gaseous Si(nPr)F3⁻, doublet, anion of: trifluoro(propyl)silane by ωB97X-D3(BJ) (remark: the ion is at best metastable) → zero point energy (ZPE) 2.758 eV
amorphous Si$_{3}$N$_{4}$ bearing 4.3 NH$_{2}$ groups and 4.3 NH groups per square nanometer, N atom (bonded to 2 C and Hf; one of 3 alike) of intact adsorbed Hf(NMe2)4, adsorbate coverage of 0.86 per nm² by PBEsol ΔSCF on r2SCAN+rVV10 geometries (remark: its lab check passed, but had no case like this; one small patch, and a learned potential made the glass; the surface is metastable, as it has a lower form; a bond of the surface opens) → N 1s core ionization energy (relative to the vacuum level of the surface with no adsorbate, calibrated using one experimental peak) 402.37 eV, N 1s BE shift from the substrate signal 1.20 eV
a-TiO$_{2}$ (4.1 OH/nm²), inhibitor layer of butylphosphonic acid (bound by BuPO3H2 + OH* → PC4H10O3* + H2O), 1.46 nm² surface unit cell, packing density 0.7 molecules/nm² by r2SCAN+rVV10 (remark: one patch of a glass that a learned potential made) → projected vdW area of the molecules per unit surface area, overlaps counted once 0.28, maximum opening diameter 7.9 Å, average layer height above the surface, taken at the molecules' uppermost atoms 3.7 Å
F-adsorbed Ir(111) (θ = 7.9 F/nm², initially adsorbate-free surface), periodic surface cell, 0.76 nm² in area by r2SCAN+rVV10 → q_F from Bader charge analysis, averaged over added F with 1 Ir in the first coordination shell -0.51 e, average F–Ir bond length of added F bonded to 1 Ir 1.901 Å
dissociative electron attachment to gas-phase SnCl$_{3}$(NiPr$_{2}$) producing SnCl$_{3}$⁻ and NiPr$_{2}$ by B2GP-PLYP-D3(BJ)//ωB97X-D3(BJ) (remark: not checked against measurements) → E$_{th}$ (thermochemical, 0 K) -1.52 eV
wz-ZnO with a cation-site Mg concentration of 50%, (0001) film, 0% biaxial strain, one Zn$_{24}$Mg$_{24}$O$_{48}$ SQS, single-domain by DFT (LDA) (remark: not checked against measurements) → elastic tensor component C$_{11}$ 210 GPa, elastic tensor component C$_{12}$ 123 GPa, elastic tensor component C$_{13}$ 111 GPa, elastic tensor component C$_{33}$ 188 GPa, elastic tensor component C$_{44}$ 45 GPa
the reaction Mo(NH)I2* → Mo(HI)NI* on Mo/N-terminated β-Mo2N(001) by RPBE//rev-vdW-DF2 (remark: the program warned about an electronic state; only an estimate, as no saddle converged; a reactant or product has no intact minimum) → transition-state energy relative to the adsorbed reactant 2.53 eV
Nb (Im-3m), Mg on Nb's site by PBEsol + defect scattering theory → residual resistivity per atomic percent in the dilute limit 4.34 μΩ cm per at.%
HfCp(NMe2)3 adsorbed on Si0.5Ge0.5(100)-(2×1), with one Cl on each dimer atom, non-dissociative adsorption, θ = 0.82 nm⁻² by RPBE-D3//r2SCAN+rVV10 (remark: not checked against measurements; the gap nearly closes, so it's sensitive to the cell and method; one random arrangement of the alloy) → adsorbate binding energy E$_{b}$ (more negative = stronger binding) -0.57 eV
interstitially incorporated In in amorphous Ti$_{42}$C$_{17}$N$_{41}$, seeded in the largest open-volume sites and relaxed, site-averaged by PBEsol on r2SCAN geometries (remark: the same calculation in r2SCAN missed its lab check; a learned potential made the glass; other atoms move most in some hops; single hops understate the barrier to diffusion) → minimum migration energy for one hop 0.94 eV, insertion energy at the transition state of the easiest hop, with respect to bulk In 1.88 eV
coherent epitaxial Os film on Ti(0001) by DFT-PBEsol (remark: the same calculation in r2SCAN+rVV10 missed its lab check on wetting; the slab's magnetism may be an artefact) → formation energy per atom of monolayer 3 relative to the unstrained bulk metal 0.13 eV
MgO(111) (hydroxylated, bridging OH: 13.1 nm⁻²), Cl atom (bonded to Hf; accepting an H bond from O; one of 4 alike) of intact adsorbed HfCl4, adsorbate coverage of 1.09 per nm² by r2SCAN ΔSCF on r2SCAN+rVV10 geometries (remark: not checked against measurements) → Cl 2p3/2 BE shift (reference: Cl attached to Hf in HfCl$_{4}$ vapor) -5.45 eV, initial-state contribution to the chlorine 2p3/2 chemical shift from chlorine bonded to hafnium in HfCl$_{4}$ vapour -4.54 eV, core-hole screening part of the Cl 2p3/2 CLS relative to Cl bonded to Hf in an isolated HfCl$_{4}$ molecule -0.91 eV